Relaxed structures from a DFT study of Co substituting for Al at the Σ7 (321)[-111] symmetric tilt grain boundary in CsCl-type RuAl

They can include metastable forms and reference structures, such as a clean host or a free molecule. Learned potentials proposed many of the starting structures, and made any amorphous part.

A slab (Al89CoRu90, net moment 12.9 μB), relaxed in r2SCAN with the first 24 atoms held:
180
Lattice="8.6113 -6.4441 0 6.889 6.4441 0 0 0 36.19" pbc="T T F"
Al 6.046 -1.102 15.931
Al 11.212 -1.102 15.931
Al 7.768 5.342 15.931
Ru 3.434 -1.059 16.024
Ru 8.601 -1.059 16.024
Ru 13.768 -1.059 16.024
Ru 1.659 0.991 17.229
Ru 6.826 0.991 17.229
Ru 11.992 0.991 17.229
Al 7.652 -5.491 17.29
Al 4.207 0.953 17.29
Al 9.374 0.953 17.29
Ru 6.867 -3.093 17.421
Ru 12.033 -3.093 17.421
Ru 8.589 3.351 17.421
Al 4.282 -3.061 17.555
Al 9.449 -3.061 17.555
Al 6.005 3.383 17.555
Ru 3.332 -0.911 18.633
Ru 8.499 -0.911 18.633
Ru 13.665 -0.911 18.633
Al 5.945 -0.894 18.704
Al 11.111 -0.894 18.704
Al 7.667 5.55 18.704
Al 7.629 -5.663 6.506
Al 4.184 0.781 6.506
Al 9.351 0.781 6.506
Ru 1.622 0.768 6.577
Ru 6.789 0.767 6.577
Ru 11.956 0.767 6.577
Ru 5.244 -1.434 7.225
Ru 10.41 -1.434 7.225
Ru 6.966 5.01 7.225
Al 2.674 -1.513 7.281
Al 7.841 -1.514 7.281
Al 13.008 -1.514 7.281
Ru 8.776 -3.81 7.876
Ru 5.332 2.634 7.875
Ru 10.499 2.634 7.875
Al 6.171 -3.741 7.994
Al 11.338 -3.741 7.993
Al 7.894 2.703 7.993
Ru 3.467 0.366 8.843
Ru 8.634 0.366 8.843
Ru 13.8 0.366 8.843
Al 0.882 0.33 8.905
Al 6.048 0.33 8.905
Al 11.215 0.33 8.905
Ru 6.95 -1.951 9.628
Ru 12.117 -1.951 9.628
Al 4.358 -1.943 9.614
Al 9.525 -1.943 9.614
Al 6.08 4.501 9.614
Ru 8.672 4.493 9.628
Al 7.85 -4.228 10.344
Al 4.405 2.216 10.344
Al 9.572 2.216 10.344
Ru 10.419 -4.227 10.375
Ru 6.975 2.217 10.375
Ru 12.141 2.217 10.375
Al 2.617 -0.106 11.22
Ru 5.197 -0.101 11.215
Al 7.784 -0.106 11.22
Ru 10.364 -0.101 11.215
Al 12.95 -0.106 11.22
Ru 6.92 6.343 11.215
Ru 3.465 -2.401 12.016
Al 6.036 -2.399 12.049
Ru 8.632 -2.401 12.016
Al 11.203 -2.399 12.049
Ru 5.188 4.043 12.016
Al 7.758 4.045 12.049
Al 9.551 -4.682 12.733
Al 6.106 1.762 12.733
Al 11.273 1.762 12.733
Ru 6.96 -4.679 12.75
Ru 3.515 1.765 12.75
Ru 8.682 1.765 12.75
Ru 1.736 -0.558 13.601
Al 4.331 -0.571 13.589
Ru 6.903 -0.558 13.602
Al 9.498 -0.571 13.588
Ru 12.07 -0.558 13.602
Al 14.665 -0.571 13.589
Al 7.701 -2.862 14.444
Al 4.256 3.582 14.444
Al 9.423 3.582 14.444
Ru 5.108 -2.897 14.514
Ru 10.275 -2.897 14.514
Ru 6.83 3.548 14.514
Al 2.776 1.297 15.032
Al 7.943 1.297 15.032
Al 13.11 1.297 15.032
Ru 8.769 -5.15 15.141
Ru 5.325 1.294 15.142
Ru 10.492 1.294 15.141
Ru 8.639 -4.948 19.433
Ru 5.195 1.497 19.433
Ru 10.361 1.495 19.434
Al 2.627 1.492 19.509
Al 7.793 1.491 19.511
Al 12.96 1.492 19.508
Ru 5.067 -2.69 20.148
Ru 10.234 -2.688 20.147
Ru 6.789 3.755 20.149
Al 7.637 -2.705 20.171
Al 4.192 3.738 20.17
Al 9.359 3.737 20.171
Ru 1.687 -0.378 21.029
Al 4.281 -0.359 21.028
Ru 6.851 -0.377 21.03
Al 9.445 -0.358 21.032
Ru 12.019 -0.378 21.029
Al 14.614 -0.358 21.028
Ru 6.863 -4.509 21.831
Al 9.45 -4.519 21.84
Ru 3.42 1.934 21.833
Al 6.005 1.923 21.846
Ru 8.585 1.936 21.835
Al 11.171 1.924 21.843
Ru 3.392 -2.215 22.574
Al 5.964 -2.221 22.574
Ru 8.559 -2.217 22.576
Al 11.129 -2.224 22.573
Ru 5.114 4.229 22.573
Al 7.688 4.223 22.577
Ru 8.581 -6.358 23.428
Al 2.558 0.083 23.423
Ru 5.128 0.086 23.434
Al 7.721 0.082 23.419
Ru 10.303 0.085 23.434
Al 12.891 0.087 23.417
Al 7.731 -4.052 24.209
Ru 10.311 -4.073 24.218
Al 4.284 2.389 24.212
Ru 6.86 2.387 24.225
Al 9.45 2.397 24.215
Ru 12.029 2.381 24.22
Al 4.246 -1.762 24.97
Ru 6.826 -1.77 24.974
Al 9.415 -1.77 24.969
Ru 12.003 -1.764 24.965
Al 5.976 4.682 24.969
Ru 8.559 4.688 24.979
Al 0.86 0.543 25.837
Al 6.038 0.546 25.828
Ru 8.605 0.549 25.814
Al 11.2 0.549 25.843
Ru 13.772 0.548 25.815
Ru 3.453 0.56 25.876
Al 6.012 -3.613 26.613
Ru 8.595 -3.614 26.595
Al 11.165 -3.586 26.59
Ru 5.145 2.826 26.603
Al 7.736 2.845 26.604
Ru 10.328 2.839 26.598
Al 2.497 -1.34 27.306
Al 7.684 -1.335 27.274
Al 12.84 -1.318 27.272
Ru 5.092 -1.286 27.352
Ru 10.268 -1.292 27.355
Ru 6.806 5.142 27.364
Al 7.797 -5.396 28.217
Al 9.536 1.039 28.195
Ru 1.813 0.997 28.297
Co 4.371 1.028 28.252
Ru 6.953 0.96 28.292
Ru 12.133 0.967 28.327
Al 4.326 -3.175 28.947
Al 9.495 -3.169 28.929
Ru 12.088 -3.124 28.95
Ru 6.895 -3.062 28.984
Al 6.057 3.223 28.954
Ru 8.609 3.334 28.985
Ru 3.291 -0.868 29.603
Ru 8.42 -0.879 29.608
Ru 13.601 -0.941 29.611
Al 10.992 -0.878 29.692
Al 5.817 -0.83 29.696
Al 7.585 5.568 29.68

A slab (Al89CoRu90, net moment 12.8 μB), relaxed in r2SCAN with the first 24 atoms held:
180
Lattice="8.6113 -6.4441 0 6.889 6.4441 0 0 0 36.19" pbc="T T F"
Al 6.046 -1.102 15.931
Al 11.212 -1.102 15.931
Al 7.768 5.342 15.931
Ru 3.434 -1.059 16.024
Ru 8.601 -1.059 16.024
Ru 13.768 -1.059 16.024
Ru 1.659 0.991 17.229
Ru 6.826 0.991 17.229
Ru 11.992 0.991 17.229
Al 7.652 -5.491 17.29
Al 4.207 0.953 17.29
Al 9.374 0.953 17.29
Ru 6.867 -3.093 17.421
Ru 12.033 -3.093 17.421
Ru 8.589 3.351 17.421
Al 4.282 -3.061 17.555
Al 9.449 -3.061 17.555
Al 6.005 3.383 17.555
Ru 3.332 -0.911 18.633
Ru 8.499 -0.911 18.633
Ru 13.665 -0.911 18.633
Al 5.945 -0.894 18.704
Al 11.111 -0.894 18.704
Al 7.667 5.55 18.704
Al 7.631 -5.663 6.506
Al 4.186 0.781 6.506
Al 9.353 0.781 6.506
Ru 1.624 0.767 6.578
Ru 6.791 0.766 6.578
Ru 11.958 0.766 6.578
Ru 5.246 -1.435 7.225
Ru 10.412 -1.435 7.225
Ru 6.968 5.009 7.225
Al 2.677 -1.515 7.281
Al 7.843 -1.515 7.281
Al 13.01 -1.515 7.281
Ru 8.778 -3.811 7.876
Ru 5.334 2.633 7.876
Ru 10.501 2.633 7.876
Al 6.173 -3.742 7.994
Al 11.34 -3.742 7.994
Al 7.895 2.702 7.994
Ru 3.469 0.365 8.843
Ru 8.635 0.365 8.843
Ru 13.802 0.365 8.843
Al 0.883 0.329 8.906
Al 6.05 0.329 8.906
Al 11.217 0.329 8.906
Ru 6.952 -1.952 9.628
Ru 12.119 -1.952 9.628
Al 4.36 -1.943 9.615
Al 9.527 -1.943 9.615
Al 6.082 4.501 9.615
Ru 8.674 4.492 9.628
Al 7.852 -4.229 10.344
Al 4.407 2.215 10.344
Al 9.574 2.215 10.344
Ru 10.421 -4.228 10.375
Ru 6.976 2.216 10.375
Ru 12.143 2.216 10.375
Al 2.618 -0.106 11.22
Ru 5.199 -0.101 11.215
Al 7.785 -0.106 11.22
Ru 10.366 -0.101 11.215
Al 12.952 -0.106 11.22
Ru 6.921 6.343 11.215
Ru 3.467 -2.402 12.016
Al 6.038 -2.399 12.049
Ru 8.633 -2.402 12.016
Al 11.204 -2.399 12.049
Ru 5.189 4.042 12.016
Al 7.76 4.045 12.049
Al 9.552 -4.683 12.733
Al 6.108 1.761 12.733
Al 11.275 1.761 12.733
Ru 6.961 -4.679 12.75
Ru 3.517 1.765 12.75
Ru 8.684 1.765 12.75
Ru 1.738 -0.558 13.602
Al 4.332 -0.572 13.589
Ru 6.904 -0.559 13.602
Al 9.499 -0.572 13.589
Ru 12.071 -0.559 13.602
Al 14.666 -0.572 13.589
Al 7.702 -2.863 14.444
Al 4.257 3.581 14.444
Al 9.424 3.582 14.444
Ru 5.109 -2.897 14.514
Ru 10.276 -2.897 14.514
Ru 6.831 3.547 14.514
Al 2.777 1.297 15.032
Al 7.944 1.297 15.032
Al 13.111 1.297 15.031
Ru 8.77 -5.151 15.141
Ru 5.326 1.294 15.142
Ru 10.493 1.294 15.142
Ru 8.639 -4.949 19.433
Ru 5.196 1.495 19.434
Ru 10.362 1.496 19.433
Al 2.627 1.492 19.509
Al 7.794 1.492 19.51
Al 12.961 1.493 19.509
Ru 10.235 -2.69 20.147
Ru 6.79 3.755 20.148
Ru 5.068 -2.689 20.15
Al 7.637 -2.707 20.169
Al 4.194 3.737 20.17
Al 9.36 3.738 20.17
Ru 1.689 -0.379 21.028
Al 4.283 -0.359 21.03
Ru 6.855 -0.378 21.03
Al 9.45 -0.358 21.028
Ru 12.022 -0.378 21.027
Al 14.616 -0.359 21.03
Ru 6.865 -4.509 21.833
Al 9.45 -4.521 21.84
Ru 3.421 1.934 21.832
Al 6.007 1.924 21.844
Ru 8.588 1.934 21.833
Al 11.174 1.923 21.843
Ru 3.393 -2.217 22.574
Al 5.965 -2.223 22.575
Ru 8.559 -2.214 22.571
Al 11.132 -2.222 22.57
Ru 5.114 4.228 22.575
Al 7.685 4.22 22.573
Ru 8.581 -6.359 23.432
Al 2.558 0.082 23.419
Ru 5.138 0.085 23.433
Al 7.726 0.085 23.425
Ru 10.303 0.084 23.43
Al 12.889 0.083 23.418
Ru 10.309 -4.067 24.212
Al 7.734 -4.046 24.214
Al 4.287 2.395 24.212
Ru 6.866 2.378 24.222
Al 9.451 2.388 24.215
Ru 12.031 2.38 24.223
Al 4.247 -1.767 24.972
Ru 6.829 -1.763 24.973
Al 9.409 -1.771 24.967
Ru 11.987 -1.762 24.973
Al 5.969 4.677 24.971
Ru 8.55 4.679 24.971
Ru 3.441 0.547 25.813
Al 6.038 0.55 25.849
Ru 8.614 0.537 25.83
Al 11.196 0.547 25.837
Al 0.866 0.552 25.845
Ru 13.772 0.557 25.81
Al 6.017 -3.602 26.612
Ru 8.611 -3.603 26.604
Al 11.174 -3.614 26.582
Ru 5.154 2.835 26.6
Al 7.736 2.838 26.606
Ru 10.325 2.833 26.596
Al 2.516 -1.328 27.279
Al 7.665 -1.334 27.286
Al 12.876 -1.315 27.257
Ru 5.097 -1.295 27.36
Ru 10.277 -1.298 27.403
Ru 6.83 5.148 27.359
Al 7.8 -5.414 28.197
Al 4.371 1.039 28.205
Al 9.537 1.068 28.229
Ru 12.131 0.95 28.325
Ru 1.813 0.971 28.331
Ru 6.976 0.982 28.326
Al 4.336 -3.187 28.937
Ru 12.05 -3.049 28.948
Al 6.041 3.27 28.941
Al 9.492 -3.211 28.984
Ru 6.897 -3.101 28.988
Ru 8.617 3.372 28.992
Ru 3.26 -0.903 29.617
Ru 8.469 -0.905 29.585
Ru 13.542 -0.905 29.623
Al 5.842 -0.88 29.69
Co 10.968 -0.889 29.678
Al 7.524 5.581 29.7

A slab (Al89CoRu90, net moment 13.4 μB), relaxed in r2SCAN with the first 24 atoms held:
180
Lattice="8.6113 -6.4441 0 6.889 6.4441 0 0 0 36.19" pbc="T T F"
Al 6.046 -1.102 15.931
Al 11.212 -1.102 15.931
Al 7.768 5.342 15.931
Ru 3.434 -1.059 16.024
Ru 8.601 -1.059 16.024
Ru 13.768 -1.059 16.024
Ru 1.659 0.991 17.229
Ru 6.826 0.991 17.229
Ru 11.992 0.991 17.229
Al 7.652 -5.491 17.29
Al 4.207 0.953 17.29
Al 9.374 0.953 17.29
Ru 6.867 -3.093 17.421
Ru 12.033 -3.093 17.421
Ru 8.589 3.351 17.421
Al 4.282 -3.061 17.555
Al 9.449 -3.061 17.555
Al 6.005 3.383 17.555
Ru 3.332 -0.911 18.633
Ru 8.499 -0.911 18.633
Ru 13.665 -0.911 18.633
Al 5.945 -0.894 18.704
Al 11.111 -0.894 18.704
Al 7.667 5.55 18.704
Al 7.639 -5.69 6.472
Al 4.195 0.769 6.499
Al 9.359 0.778 6.502
Ru 1.618 0.732 6.569
Ru 11.964 0.709 6.615
Ru 6.791 0.782 6.585
Ru 5.246 -1.44 7.224
Ru 10.437 -1.441 7.25
Al 2.678 -1.528 7.275
Al 7.843 -1.512 7.276
Co 13.002 -1.508 7.294
Ru 6.935 4.992 7.263
Ru 8.784 -3.815 7.87
Al 11.354 -3.757 7.95
Ru 10.512 2.624 7.873
Ru 5.358 2.657 7.859
Al 6.181 -3.739 7.985
Al 7.921 2.696 8
Ru 13.787 0.345 8.81
Ru 3.473 0.365 8.836
Ru 8.636 0.361 8.841
Al 0.894 0.341 8.915
Al 6.051 0.325 8.904
Al 11.195 0.341 8.94
Ru 6.954 -1.954 9.625
Ru 12.124 -1.953 9.587
Al 4.363 -1.944 9.614
Al 9.518 -1.943 9.631
Al 6.087 4.5 9.646
Ru 8.676 4.495 9.624
Al 7.863 -4.223 10.343
Al 4.41 2.213 10.347
Al 9.578 2.216 10.346
Ru 10.435 -4.213 10.366
Ru 6.978 2.216 10.369
Ru 12.156 2.213 10.373
Al 2.619 -0.101 11.218
Ru 5.2 -0.102 11.213
Al 7.785 -0.108 11.22
Ru 10.369 -0.109 11.227
Al 12.953 -0.11 11.219
Ru 6.919 6.353 11.212
Ru 3.47 -2.401 12.013
Al 6.039 -2.397 12.049
Ru 8.634 -2.402 12.023
Ru 5.183 4.043 12.015
Al 7.761 4.047 12.047
Al 11.205 -2.402 12.059
Ru 6.963 -4.68 12.749
Al 9.557 -4.681 12.73
Al 6.109 1.762 12.73
Ru 8.684 1.764 12.747
Al 11.277 1.764 12.732
Ru 3.519 1.763 12.753
Ru 1.736 -0.558 13.599
Al 4.332 -0.573 13.587
Ru 6.904 -0.558 13.603
Al 9.498 -0.571 13.596
Ru 12.072 -0.558 13.604
Al 14.666 -0.572 13.586
Al 7.699 -2.863 14.446
Al 4.256 3.58 14.447
Al 9.423 3.583 14.439
Ru 5.108 -2.897 14.516
Ru 10.275 -2.9 14.518
Ru 6.83 3.548 14.511
Al 2.778 1.294 15.032
Al 7.945 1.299 15.031
Al 13.113 1.297 15.031
Ru 8.772 -5.151 15.141
Ru 5.327 1.293 15.142
Ru 10.494 1.296 15.143
Ru 8.64 -4.948 19.433
Ru 5.195 1.496 19.433
Ru 10.362 1.495 19.434
Al 2.628 1.492 19.509
Al 7.794 1.492 19.509
Al 12.961 1.492 19.509
Ru 5.069 -2.69 20.148
Ru 10.235 -2.69 20.148
Ru 6.791 3.755 20.148
Al 7.638 -2.707 20.17
Al 4.194 3.737 20.17
Al 9.36 3.737 20.17
Ru 1.689 -0.379 21.029
Al 4.283 -0.359 21.029
Ru 6.855 -0.379 21.029
Al 9.45 -0.359 21.029
Ru 12.022 -0.379 21.029
Al 14.617 -0.359 21.029
Ru 6.866 -4.51 21.832
Al 9.452 -4.52 21.842
Ru 3.421 1.934 21.833
Al 6.007 1.924 21.842
Ru 8.588 1.934 21.833
Al 11.174 1.924 21.842
Ru 3.393 -2.215 22.574
Al 5.965 -2.223 22.574
Ru 8.56 -2.215 22.574
Al 11.132 -2.223 22.574
Ru 5.115 4.229 22.574
Al 7.687 4.221 22.574
Ru 8.581 -6.359 23.431
Al 2.557 0.083 23.42
Ru 5.136 0.085 23.431
Al 7.724 0.083 23.42
Ru 10.303 0.085 23.431
Al 12.89 0.083 23.42
Al 7.729 -4.051 24.211
Ru 10.308 -4.064 24.221
Al 4.285 2.393 24.211
Ru 6.863 2.38 24.221
Al 9.452 2.393 24.211
Ru 12.03 2.38 24.221
Al 4.249 -1.766 24.972
Ru 6.831 -1.765 24.973
Al 9.416 -1.766 24.972
Ru 11.998 -1.765 24.973
Al 5.972 4.678 24.972
Ru 8.553 4.679 24.973
Al 0.865 0.547 25.844
Ru 3.437 0.548 25.815
Al 6.032 0.547 25.844
Ru 8.604 0.548 25.815
Al 11.198 0.547 25.844
Ru 13.77 0.548 25.815
Al 6.013 -3.605 26.61
Ru 8.601 -3.61 26.594
Al 11.18 -3.605 26.61
Ru 5.156 2.834 26.594
Al 7.735 2.839 26.61
Ru 10.323 2.834 26.594
Al 2.518 -1.329 27.286
Al 7.684 -1.329 27.286
Al 12.851 -1.329 27.286
Ru 5.104 -1.296 27.357
Ru 10.271 -1.296 27.357
Ru 6.826 5.148 27.357
Al 7.805 -5.404 28.201
Al 4.36 1.04 28.201
Al 9.527 1.04 28.201
Ru 1.802 0.967 28.323
Ru 6.969 0.967 28.323
Ru 12.136 0.967 28.323
Al 4.337 -3.182 28.937
Al 9.504 -3.182 28.937
Al 6.059 3.262 28.937
Ru 6.903 -3.088 28.989
Ru 12.07 -3.088 28.989
Ru 8.626 3.356 28.989
Ru 3.262 -0.9 29.62
Ru 8.429 -0.9 29.62
Ru 13.596 -0.9 29.62
Al 5.822 -0.876 29.695
Al 10.989 -0.876 29.695
Al 7.544 5.568 29.695
